1. amorphous InGaZnO4 of low density (5.53 g/cm³), O atom (bonded to 2 In and 1 Ga at 1.87 to 2.11 Å), defect-free, quenched sample 4: LAK on r²SCAN geometries (remark: such values missed their lab check; a learned potential made the glass) quadrupole coupling C_Q of ¹⁷O 2.27 MHz